Calculated properties

| crystal | case | theory | remark | EB(Cu 2p3/2) (EF = 0, calibrated to one experimental line) [eV] | Cu 2p3/2 chemical shift referenced to the substrate's own Cu 2p3/2 line [eV] |
|---|---|---|---|---|---|
| bare Cu(111) surface | surface Cu atom (bonded to 9 Cu, and to C of the adsorbate; level with the adsorbate-free surface's top heavy atom; one of 3 alike) beside intact adsorbed CN, surface concentration Γ = 1.14 nm⁻² | PBEsol ΔSCF on r2SCAN+rVV10 geometries | its lab check passed, but had no case like this | 932.81 | 0.00 |